Calculated properties

NaCl-type ScSe was studied in PBEsol, where its density of states within about 0.2 eV of the Fermi level equals 0.594 states/eV per atom and its mean Fermi velocity equals 6.671 10⁵ m/s.
Pd2GeSi [P21/m] (+1.5% shear strain between [001] and [100]) was studied in rSCAN, where its density of states within about 0.2 eV of the Fermi level equals 0.279 states/eV per atom.
Within PBE, Cd<sub>2</sub>BaS<sub>3</sub> [Cmmm] (in the unit cell of SrCd<sub>2</sub>S<sub>3</sub>) is found to have a density of states within about 0.2 eV of the Fermi level of 0.105 states/eV per atom.
Al<sub>3</sub>Cu<sub>2</sub>Ir [Fmm2] was studied in LAK, where its density of states within about 0.2 eV of the Fermi level equals 0.341 states/eV per atom.
PtGe [I-4m2] was studied in PBE, where its density of states within about 0.2 eV of the Fermi level equals 0.500 states/eV per atom.
TiNbHf<sub>2</sub>Si<sub>4</sub> [Pm] was studied in rev-vdW-DF2, where its density of states within about 0.2 eV of the Fermi level equals 0.419 states/eV per atom.
Cu<sub>4</sub>AgNi [R-3m] was studied in PBEsol, where its density of states within about 0.2 eV of the Fermi level equals 0.466 states/eV per atom.
TiTa<sub>2</sub>N<sub>3</sub> [P-6m2] (P = 4 GPa) was studied in LDA, where its density of states within about 0.2 eV of the Fermi level equals 0.407 states/eV per atom.
hcp Al [P63/mmc] (+1.5% shear strain between [1-100] and [11-20]) was studied in PBE (remark: doubtful: the differences between the cells may be largely numerical noise or rounding), where its density of states within about 0.2 eV of the Fermi level equals 0.416 states/eV per atom and its mean Fermi velocity equals 15.06 10⁵ m/s.
Within r2SCAN, Ta2S5 [P2/m] is found to have a density of states within about 0.2 eV of the Fermi level of 0.493 states/eV per atom and an energy relative to the C2/m structure of 57.99 meV/atom.
PtNbS<sub>4</sub> [P2/m] (P = 6 GPa) was studied in PBEsol, where its density of states within about 0.2 eV of the Fermi level equals 0.632 states/eV per atom.
A 2D sheet of NiSe (+2% in-plane biaxial strain) was studied in PBE, where its density of states within about 0.2 eV of the Fermi level equals 1.181 states/eV per atom.